Simulation summary

1. HgCrBr$_3$ (space group No. 148): r2SCAN+U+rVV10 shifted to the HSE06 gap refractive index n (λ → ∞) 2.38, high-frequency dielectric constant 5.65, real refractive index (589 nm) 2.33, birefringence Δn at long wavelengths 0.003, birefringence at 589 nm 0.087, photon energy hν at the 1 per micron onset of direct absorption 0.91 eV
2. Ba$_2$PaAmO$_6$ (space group No. 166): r2SCAN shifted to the HSE06 gap refractive index n (λ → ∞) 1.96, high-frequency dielectric constant 3.84, real refractive index (589 nm) 2.00, birefringence Δn at long wavelengths 0.003, birefringence at 589 nm 0.001, Abbe number 32
3. KLi$_2$MoF$_6$ (space group No. 5): r2SCAN+U shifted to the HSE06 gap refractive index n (λ → ∞) 1.44, high-frequency dielectric constant 2.08, real refractive index (589 nm) 1.45, birefringence Δn at long wavelengths 0.010, birefringence at 589 nm 0.011, Abbe number 68
4. LaIO$_5$ (space group No. 15): r2SCAN shifted to the HSE06 gap refractive index n (λ → ∞) 1.91, high-frequency dielectric constant 3.63, real refractive index (589 nm) 1.95, birefringence Δn at long wavelengths 0.044, birefringence at 589 nm 0.051, Abbe number 30
5. Ba$_2$ReO$_5$ (space group No. 62): r2SCAN shifted to the HSE06 gap refractive index n (λ → ∞) 2.28, high-frequency dielectric constant 5.21, real refractive index (589 nm) 2.46, birefringence Δn at long wavelengths 0.043, birefringence at 589 nm 0.413, photon energy hν at the 1 per micron onset of direct absorption 1.47 eV
6. Ni$_2$TiO$_4$ (space group No. 227): r2SCAN+U shifted to the HSE06 gap refractive index n (λ → ∞) 2.12, high-frequency dielectric constant 4.49, real refractive index (589 nm) 2.17, Abbe number 28, photon energy hν at the 1 per micron onset of direct absorption 4.77 eV, computed absorption onset relative to the band gap 0.82 eV
7. RuY6Cl10 (space group #2): r2SCAN+rVV10 shifted to the HSE06 gap refractive index n (λ → ∞) 2.55, high-frequency dielectric constant 6.49, real refractive index (589 nm) 2.57, birefringence Δn at long wavelengths 0.222, birefringence at 589 nm 0.295, photon energy hν at the 1 per micron onset of direct absorption 0.79 eV
8. Tl3BSe3 (space group P21/m): r2SCAN shifted to the HSE06 gap with spin–orbit coupling refractive index n (λ → ∞) 3.09, high-frequency dielectric constant 9.53, real refractive index (589 nm) 3.90, birefringence Δn at long wavelengths 0.358, birefringence at 589 nm 0.791, photon energy hν at the 1 per micron onset of direct absorption 1.58 eV
9. NiCoO3 (space group P-1): r2SCAN+U shifted to the HSE06 gap refractive index n (λ → ∞) 2.98, high-frequency dielectric constant 8.89, real refractive index (589 nm) 4.00, birefringence Δn at long wavelengths 0.262, birefringence at 589 nm 1.007, photon energy hν at the 1 per micron onset of direct absorption 2.11 eV
10. BaIn$_2$As$_2$ (space group No. 11): r2SCAN+rVV10 shifted to the HSE06 gap refractive index n (λ → ∞) 3.50, high-frequency dielectric constant 12.3, real refractive index (589 nm) 4.20, birefringence Δn at long wavelengths 0.146, birefringence at 589 nm 0.402, photon energy hν at the 1 per micron onset of direct absorption 1.10 eV
11. Rb5SbO4Br2 (space group Amm2): r2SCAN+rVV10 shifted to the HSE06 gap refractive index n (λ → ∞) 1.66, high-frequency dielectric constant 2.77, real refractive index (589 nm) 1.69, birefringence Δn at long wavelengths 0.010, birefringence at 589 nm 0.010, Abbe number 33
12. K$_3$IO$_5$ (space group No. 129): r2SCAN shifted to the HSE06 gap refractive index n (λ → ∞) 1.67, high-frequency dielectric constant 2.77, real refractive index (589 nm) 1.69, birefringence Δn at long wavelengths 0.087, birefringence at 589 nm 0.099, Abbe number 36
13. MgZn2Ti3O8 (space group C2/m): r2SCAN+U shifted to the HSE06 gap refractive index n (λ → ∞) 2.28, high-frequency dielectric constant 5.21, real refractive index (589 nm) 2.42, birefringence Δn at long wavelengths 0.363, birefringence at 589 nm 0.667, photon energy hν at the 1 per micron onset of direct absorption 1.76 eV
14. C$_2$H$_5$ClN$_6$PbS (space group No. 14): r2SCAN+rVV10 shifted to the HSE06 gap refractive index n (λ → ∞) 1.97, high-frequency dielectric constant 3.88, real refractive index (589 nm) 2.03, birefringence Δn at long wavelengths 0.112, birefringence at 589 nm 0.111, Abbe number 21
15. MgFeV(P2O7)2 (space group P1): r2SCAN+U shifted to the HSE06 gap refractive index n (λ → ∞) 1.69, high-frequency dielectric constant 2.86, real refractive index (589 nm) 1.74, birefringence Δn at long wavelengths 0.062, birefringence at 589 nm 0.086, photon energy hν at the 1 per micron onset of direct absorption 2.40 eV
16. SrAl$_2$O$_4$ (space group No. 62): r2SCAN shifted to the HSE06 gap refractive index n (λ → ∞) 1.80, high-frequency dielectric constant 3.22, real refractive index (589 nm) 1.81, birefringence Δn at long wavelengths 0.015, birefringence at 589 nm 0.016, Abbe number 72; vs measured: SrAl2O4 (P21): refractive index 1.649 (at 589 nm, least principal value)
17. LiBePO$_4$ (space group No. 146): r2SCAN shifted to the HSE06 gap refractive index n (λ → ∞) 1.57, high-frequency dielectric constant 2.48, real refractive index (589 nm) 1.58, birefringence Δn at long wavelengths 0.006, birefringence at 589 nm 0.006, Abbe number 97
18. C$_8$H$_5$F$_3$N$_2$O (space group No. 2): r2SCAN+rVV10 shifted to the HSE06 gap refractive index n (λ → ∞) 1.76, high-frequency dielectric constant 3.11, real refractive index (589 nm) 1.84, birefringence Δn at long wavelengths 0.544, birefringence at 589 nm 0.676, photon energy hν at the 1 per micron onset of direct absorption 3.43 eV
19. AuIrSe$_2$ (space group No. 166): r2SCAN shifted to the HSE06 gap refractive index n (λ → ∞) 3.22, high-frequency dielectric constant 10.4, real refractive index (589 nm) 3.97, birefringence Δn at long wavelengths 0.237, birefringence at 589 nm 0.810, photon energy hν at the 1 per micron onset of direct absorption 2.14 eV
20. CsGdMgSe$_3$ (space group No. 63): r2SCAN+rVV10 shifted to the HSE06 gap refractive index n (λ → ∞) 2.19, high-frequency dielectric constant 4.79, real refractive index (589 nm) 2.30, birefringence Δn at long wavelengths 0.097, birefringence at 589 nm 0.130, Abbe number 14
21. C$_{12}$H$_{12}$N$_8$NiO (space group No. 2): r2SCAN+rVV10 shifted to the HSE06 gap refractive index n (λ → ∞) 1.67, high-frequency dielectric constant 2.78, real refractive index (589 nm) 1.69, birefringence Δn at long wavelengths 0.169, birefringence at 589 nm 0.178, Abbe number 41
22. BiSe$_2$ (space group No. 12): r2SCAN+rVV10 shifted to the HSE06 gap refractive index n (λ → ∞) 3.45, high-frequency dielectric constant 11.9, real refractive index (589 nm) 4.62, birefringence Δn at long wavelengths 0.367, birefringence at 589 nm 1.089, photon energy hν at the 1 per micron onset of direct absorption 1.72 eV
23. SrAgAsO4 (space group Imma): r2SCAN shifted to the HSE06 gap refractive index n (λ → ∞) 1.90, high-frequency dielectric constant 3.61, real refractive index (589 nm) 1.95, birefringence Δn at long wavelengths 0.026, birefringence at 589 nm 0.043, Abbe number 27
24. TlAlO$_2$ (space group No. 227): r2SCAN shifted to the HSE06 gap refractive index n (λ → ∞) 2.13, high-frequency dielectric constant 4.55, real refractive index (589 nm) 2.23, Abbe number 15, photon energy hν at the 1 per micron onset of direct absorption 3.71 eV, computed absorption onset relative to the band gap 0.27 eV